r2SCAN molecular dynamics predicts that the recoil ejection of CH3 from the surface of Si(111), with one CH3 on each top Si atom (kick along the outward normal to the group CH3 as a whole, which has 1 C-Si bond to the surface and whose C lies 0.40 Å below the highest atom, 1.15 nm² cell at 0 K) (remark: this method missed its lab check on differences between elements' cohesive energies; the threshold for a recoil of one of its atoms alone could be quite different) has a threshold recoil energy of 3.59 eV and a ratio of the threshold recoil energy to the frozen-atom removal energy of 1.04.
LDA predicts that the polar o-phase of HfO<sub>2</sub> (Pca2_1) with Si substituting 3.12% of the cations and 1.56% of the O sites left vacant without charge compensation (stress-free, one quasi-random Hf31SiO63 cell, uniform polarization reversal with the polar and spacer layers swapping roles) (remark: not checked against measurements; the band's highest image may be no saddle; another path to the same state is lower) has a switching barrier of 130.8 meV per formula unit.
PBEsol ΔSCF on r2SCAN+rVV10 geometries predicts that an O atom (in O2; bonded to O, and to 2 Ru of the surface) of reacted O3 (split into O (on Ru) and O2 (on Ru)) on Ru(0001) with one hcp-bound O atom per four top-layer Ru atoms (2×2 periodicity) (coverage 0.99 per nm²) (remark: other products may be lower) has a core-level O 1s binding energy (from the Fermi level, calibrated to one measured line) of 531.50 eV.
r2SCAN+rVV10//rev-vdW-DF2 gives the loss of one H atom from adsorbed CH<sub>3</sub>CH<sub>2</sub>CH<sub>2</sub>CH<sub>2</sub> to the Rh(111) surface, leaving CH<sub>3</sub>CH<sub>2</sub>CH<sub>2</sub>CH* and H* (remark: not checked against measurements; the slab's lower magnetic state isn't used) a reaction energy (each species adsorbed separately) of -0.37 eV.
HSE06 on r2SCAN+rVV10 geometries predicts that perovskite SrTiO<sub>3</sub> with 4 Sr replaced by Ba in a supercell of 8 formula units (one quasi-random cell, stress-free, space group Cc) (remark: not checked against measurements) has a computed band gap of 3.60 eV.
HSE06 ΔSCF predicts that a Zn atom (bonded to 4 O at 1.92 to 2.02 Å; 2.5 Å from the defect's centre; 0.4 Å into the amorphous In3GaZn2O8 from the interface) at an O vacancy with added NH (charge +3; spin moment 1 μB; 1.0 Å into the amorphous In3GaZn2O8 from the interface) in a stack of a-Al<sub>2</sub>O<sub>3</sub>-coated a-In<sub>3</sub>GaZn<sub>2</sub>O<sub>8</sub> (remark: atoms' shifts narrowly missed their lab check; one small model of the interface; the mean of any spin-split line; includes a wider rearrangement of the stack; atoms move off their sites) has a core-level Zn 2p binding-energy shift (relative to the same atom without the defect) of 1.03 eV.
optB88-vdW//rev-vdW-DF2 predicts that Zn(C<sub>2</sub>H<sub>5</sub>)<sub>2</sub>(ads) → Zn(C<sub>2</sub>H<sub>5</sub>)(ads) + C<sub>2</sub>H<sub>5</sub>(ads) on F-covered Ir(111), initial F coverage 11.6 atoms nm⁻² (1.03 nm² cell) (remark: the same calculation in rev-vdW-DF2 missed its lab check on clean surfaces' barriers; a reactant or product has no intact minimum; further bonds break past the saddle; it binds differently on the clean surface) has an energy of the transition state less that on the clean surface, both relative to the gas of -1.20 eV.
HSE predicts that substitutional N at the O site in a-InGaZnO with In:Ga:Zn = 3:1:1 (at an O site originally bonded to Ga at 1.85 Å, Ga at 1.95 Å, In at 2.16 Å, Fermi level at the conduction band minimum, against ½N2 and ½O2) (remark: a learned potential made the glass; not checked against measurements, and a related check on crystals missed; a single hole may be bound too weakly; one site in one model) has a formation energy (charge 0) of 4.29 eV.
HSE06-D3(BJ)//r2SCAN+rVV10 gives the reaction O-H* + Ru(EtCp)2 → O-Ru(EtCp)* + EtCpH (Ru(EtCp)2 = bis(ethylcyclopentadienyl)ruthenium) at a full inhibitor layer of acetic acid (bound by AcOH + OH* → C2H3O2* + H2O; 3.4 per nm²) on amorphous SiO<sub>2</sub> with 4.1 OH/nm² (1.45 nm² cell) (remark: not checked against measurements; one patch of a glass that a learned potential made; the slab has a lower form) a transition-state energy (relative to the separated reactants) of 2.35 eV, an activation barrier (from the adsorbed state) of 3.21 eV, a reaction energy (from the separated reactants to the adsorbed products) of 1.82 eV and a reaction energy (from the separated reactants to the separated products) of 2.06 eV.
r2SCAN on r2SCAN+rVV10 geometries predicts that the reaction B-O + HF → B-F + H-O of one molecule with one B-O bond in borosilicate glass with four B to 15 Si (modelled as Si30B8O72) (at one 1.37 Å bond picked for a low transition state, with the attacked B bonded to 3 O, and the leaving O to 1 B and 1 Si at an angle of 125° to the bond) (remark: not checked against measurements; the glass is a bond-switching model) has an energy of the molecule beside the bond before it reacts (relative to the free gas and the empty glass) of -0.35 eV.
r2SCAN+rVV10 predicts that Zr-doped rocksalt Al<sub>0.75</sub>Sc<sub>0.25</sub>N with Zr on 18.8% of cation sites and charge-compensating cation vacancies on 6.25% (stress-free, one quasi-random Al24Sc12Zr9N48 cell) (remark: this method missed its lab check) has an energy relative to the wurtzite phase of 11.2 meV per formula unit.
HSE gives interstitial H in 3C-SiC (space group F-43m) (3C polytype, charge 0, spin 1/2, about Cs symmetry, nucleus: Si with 1 H at 1.66 Å and 3 C at 1.82 Å, with the most spin) (remark: this charge is never the stable one; the cell is far too small for this state) a net spin on the atom (in its Voronoi cell) of 0.124 electrons, a net s spin on the atom (in its PAW sphere) of 0.006 electrons, a net p spin on the atom (in its PAW sphere) of 0.058 electrons and a net d spin on the atom (in its PAW sphere) of 0.003 electrons.